DFT results

- Ge2Bi2STe4 (space group R3m), neutral Ge vacancy (next to 3 Te), 36-atom cell, from the pure elements: r2SCAN meta-GGA (remark: doubtful: it includes the strain energy of another functional's geometry) formation enthalpy 0.5 eV
- CuTiSb (space group I4/mmm), neutral Cu vacancy, 30 atoms per supercell, pure elements as reference: DFT-LDA (remark: doubtful: it includes the strain energy of another functional's geometry) formation enthalpy 0.5 eV
- SrAgIn2 (space group Cmcm), neutral In-on-Sr antisite, 32-atom cell, from the pure elements: HSE06 hybrid DFT (remark: doubtful: it includes the strain energy of another functional's geometry) formation enthalpy 1.5 eV
- ZnPt2Y (space group P4/mmm), neutral Zn on the Y site, 32 atoms per supercell, pure elements as reference: r²SCAN+SOC formation enthalpy 2.2 eV